DFT results

- AgCuClBr(11-20) slab (P3m1, trigonal), 7.9 Å film: PET-MAD-S 1.6+D3(BJ) (machine-learned potential) surface energy σ 0.19 J m-2
- beta-zirconium chloronitride, 2D sheet, 1 layer: PBE+D3(BJ) CBM effective mass 0.57 m_0